Calculated properties

Formula  Space group  Functional  Result
rhombohedral BLa2Pd6(10-11) slab  R-3m, rhombohedral  r2SCAN  surface energy per unit area 1.01 J/m^2
RbBi2  P63/mmc  r2SCAN+rVV10  E_form -0.35 eV atom⁻¹
tetragonal Ga3NbPt12  P4/mmm, tetragonal  r2SCAN  magnetic moment 0.00 μB/atom
monoclinic CaO5PtSi(100) slab  C2/c, monoclinic  r2SCAN  surface energy per unit area 1.09 J/m^2